{"compound": "NbFeCoSi", "space_group": "F4̄3m, #216", "method": "PBEsol+DMFT", "largest long-lived d-shell local moment in the paramagnetic state [μ_B]": 0.707, "highest instantaneous on-site magnetic moment of the d electrons [μ_B]": 1.782, "mass enhancement factor": 2.327}
{"compound": "V₃Ta₂WC₆", "space_group": "P4mm, #99", "method": "PBEsol+DMFT", "largest long-lived d-shell local moment in the paramagnetic state [μ_B]": 0.214, "highest instantaneous on-site magnetic moment of the d electrons [μ_B]": 1.784, "mass enhancement factor": 1.193}
{"compound": "Hf₂RuSi₂", "space_group": "Immm, #71", "method": "PBEsol+DMFT", "largest long-lived d-shell local moment in the paramagnetic state [μ_B]": 0.063, "highest instantaneous on-site magnetic moment of the d electrons [μ_B]": 1.468, "mass enhancement factor": 1.050}
{"compound": "nickel stannate (NiSnO₃)", "space_group": "R3̄, #148", "method": "PBEsol+DMFT", "largest long-lived d-shell local moment in the paramagnetic state [μ_B]": 1.891, "highest instantaneous on-site magnetic moment of the d electrons [μ_B]": 1.921}
{"compound": "RuCuAl", "space_group": "I4mm", "method": "PBEsol+DMFT", "largest long-lived d-shell local moment in the paramagnetic state [μ_B]": 0.216, "highest instantaneous on-site magnetic moment of the d electrons [μ_B]": 1.436, "mass enhancement factor": 1.224}
{"compound": "NbCdCl₄", "space_group": "C2/m, #12", "method": "PBEsol+DMFT", "largest long-lived d-shell local moment in the paramagnetic state [μ_B]": 0.324, "highest instantaneous on-site magnetic moment of the d electrons [μ_B]": 1.657, "mass enhancement factor": 1.269}
{"compound": "Pd₃NaAg₂O₆", "space_group": "P2/m, #10", "method": "PBEsol+DMFT", "largest long-lived d-shell local moment in the paramagnetic state [μ_B]": 0.006, "highest instantaneous on-site magnetic moment of the d electrons [μ_B]": 0.864, "mass enhancement factor": 1.020}
{"compound": "AuCuF₆", "space_group": "R3̄, #148", "method": "PBEsol+DMFT", "largest long-lived d-shell local moment in the paramagnetic state [μ_B]": 0.354, "highest instantaneous on-site magnetic moment of the d electrons [μ_B]": 0.983}
{"compound": "MnPb₄", "space_group": "Im3̄m, #229", "method": "PBEsol+DMFT", "largest long-lived d-shell local moment in the paramagnetic state [μ_B]": 3.486, "highest instantaneous on-site magnetic moment of the d electrons [μ_B]": 3.632}
{"compound": "Ti₄O₅", "space_group": "I4/m, #87", "method": "PBEsol+DMFT", "largest long-lived d-shell local moment in the paramagnetic state [μ_B]": 0.158, "highest instantaneous on-site magnetic moment of the d electrons [μ_B]": 1.434, "mass enhancement factor": 1.360}
{"compound": "ZrVNi₂Ge₄", "space_group": "P4mm, #99", "method": "PBEsol+DMFT", "largest long-lived d-shell local moment in the paramagnetic state [μ_B]": 0.507, "highest instantaneous on-site magnetic moment of the d electrons [μ_B]": 1.983, "mass enhancement factor": 1.369}
{"compound": "CoNi₃Mn₂", "space_group": "P2/m, #10", "method": "PBEsol+DMFT", "remark": "not the ground state", "largest long-lived d-shell local moment in the paramagnetic state [μ_B]": 3.015, "highest instantaneous on-site magnetic moment of the d electrons [μ_B]": 3.307}
{"compound": "YCo2SiAs", "space_group": "I4mm", "system": "on the lattice of YCo2SiP", "method": "PBEsol+DMFT", "largest long-lived d-shell local moment in the paramagnetic state [μ_B]": 0.288, "highest instantaneous on-site magnetic moment of the d electrons [μ_B]": 1.373, "mass enhancement factor": 1.497}
{"compound": "CoNiHg2", "space_group": "P4/mmm", "method": "PBEsol+DMFT", "remark": "not the ground state", "largest long-lived d-shell local moment in the paramagnetic state [μ_B]": 1.184, "highest instantaneous on-site magnetic moment of the d electrons [μ_B]": 1.656, "mass enhancement factor": 3.874}
{"compound": "chromium diarsenide (CrAs₂)", "space_group": "P6₃/mmc, #194", "method": "PBEsol+DMFT", "largest long-lived d-shell local moment in the paramagnetic state [μ_B]": 0.292, "highest instantaneous on-site magnetic moment of the d electrons [μ_B]": 2.053, "mass enhancement factor": 1.473}
{"compound": "Heusler MnFe₂Si", "system": "+2.4% shear deformation between [110] and [001]", "method": "PBEsol+DMFT", "largest long-lived d-shell local moment in the paramagnetic state [μ_B]": 2.697, "highest instantaneous on-site magnetic moment of the d electrons [μ_B]": 3.035}
{"compound": "Ti₃Al₂", "space_group": "R3̄m, #166", "method": "PBEsol+DMFT", "largest long-lived d-shell local moment in the paramagnetic state [μ_B]": 0.346, "highest instantaneous on-site magnetic moment of the d electrons [μ_B]": 1.684, "mass enhancement factor": 1.307}
{"compound": "ordered Mo₀.₅W₀.₅Ge₂", "space_group": "Cmmm, #65", "system": "9 GPa", "method": "PBEsol+DMFT", "largest long-lived d-shell local moment in the paramagnetic state [μ_B]": 0.094, "highest instantaneous on-site magnetic moment of the d electrons [μ_B]": 1.696, "mass enhancement factor": 1.036}
{"compound": "TaRhCoZn", "space_group": "I-4m2", "system": "at 20 GPa", "method": "PBEsol+DMFT", "largest long-lived d-shell local moment in the paramagnetic state [μ_B]": 0.120, "highest instantaneous on-site magnetic moment of the d electrons [μ_B]": 1.395, "mass enhancement factor": 1.191}
{"compound": "YRu₂P₂", "space_group": "I4/mmm, #139", "system": "+3.38% shear deformation between [100] and [001]", "method": "PBEsol+DMFT", "largest long-lived d-shell local moment in the paramagnetic state [μ_B]": 0.040, "highest instantaneous on-site magnetic moment of the d electrons [μ_B]": 1.440, "mass enhancement factor": 1.072}
{"compound": "molybdenum trichloride (MoCl₃)", "space_group": "R3̄c, #167", "method": "PBEsol+DMFT", "largest long-lived d-shell local moment in the paramagnetic state [μ_B]": 2.793, "highest instantaneous on-site magnetic moment of the d electrons [μ_B]": 2.989}
{"compound": "LaTaNbIr₂", "space_group": "I4̄m2, #119", "method": "PBEsol+DMFT", "largest long-lived d-shell local moment in the paramagnetic state [μ_B]": 0.075, "highest instantaneous on-site magnetic moment of the d electrons [μ_B]": 1.717, "mass enhancement factor": 1.024}
{"compound": "CoNi", "space_group": "R3̄m, #166", "method": "PBEsol+DMFT", "largest long-lived d-shell local moment in the paramagnetic state [μ_B]": 0.928, "highest instantaneous on-site magnetic moment of the d electrons [μ_B]": 1.657, "mass enhancement factor": 2.359}
{"compound": "ordered Zr₀.₅Ti₀.₅As", "space_group": "P6₃mc, #186", "method": "PBEsol+DMFT", "largest long-lived d-shell local moment in the paramagnetic state [μ_B]": 0.143, "highest instantaneous on-site magnetic moment of the d electrons [μ_B]": 1.618, "mass enhancement factor": 1.142}
{"compound": "SnMoTe₄", "space_group": "P6̄m2, #187", "method": "PBEsol+DMFT", "largest long-lived d-shell local moment in the paramagnetic state [μ_B]": 0.063, "highest instantaneous on-site magnetic moment of the d electrons [μ_B]": 1.803, "mass enhancement factor": 1.008}
{"compound": "MgMn2P2", "space_group": "P-3m1", "method": "PBEsol+DMFT", "largest long-lived d-shell local moment in the paramagnetic state [μ_B]": 1.174, "highest instantaneous on-site magnetic moment of the d electrons [μ_B]": 2.224, "mass enhancement factor": 2.383}
{"compound": "MnNi₅", "space_group": "Cmmm, #65", "system": "+1.12% shear deformation between [100] and [010]", "method": "PBEsol+DMFT", "largest long-lived d-shell local moment in the paramagnetic state [μ_B]": 3.485, "highest instantaneous on-site magnetic moment of the d electrons [μ_B]": 3.658}
{"compound": "NiAgIn2", "space_group": "P-3m1", "method": "PBEsol+DMFT", "largest long-lived d-shell local moment in the paramagnetic state [μ_B]": 0.041, "highest instantaneous on-site magnetic moment of the d electrons [μ_B]": 0.944, "mass enhancement factor": 1.110}
{"compound": "ScNiGe", "space_group": "P6₃mc, #186", "system": "with the lattice vectors of ScNiSn", "method": "PBEsol+DMFT", "largest long-lived d-shell local moment in the paramagnetic state [μ_B]": 0.148, "highest instantaneous on-site magnetic moment of the d electrons [μ_B]": 1.024, "mass enhancement factor": 1.302}
{"compound": "Nb₂Ru", "space_group": "I4/mmm, #139", "method": "PBEsol+DMFT", "largest long-lived d-shell local moment in the paramagnetic state [μ_B]": 0.134, "highest instantaneous on-site magnetic moment of the d electrons [μ_B]": 1.728, "mass enhancement factor": 1.154}
{"compound": "Pd4Ag", "space_group": "C2/m", "method": "PBEsol+DMFT", "largest long-lived d-shell local moment in the paramagnetic state [μ_B]": 0.135, "highest instantaneous on-site magnetic moment of the d electrons [μ_B]": 0.710, "mass enhancement factor": 1.245}
{"compound": "LaV₂Si₂C", "space_group": "P4/mmm, #123", "method": "PBEsol+DMFT", "largest long-lived d-shell local moment in the paramagnetic state [μ_B]": 0.356, "highest instantaneous on-site magnetic moment of the d electrons [μ_B]": 1.825, "mass enhancement factor": 1.363}